DFT results

According to DFT (PBEsol), Tb2O3 (space group P-3m1) (biaxial ε∥ = +2%, (0001) plane) has a calculated Eg of 0.0 eV. Experimentally, unstrained Tb2O3 (Ia-3) has a band gap of 3.7 eV.
According to evGW0@r2SCAN, Hf2ZrTiO8 (space group C2/m) has a calculated Eg of 4.7 eV.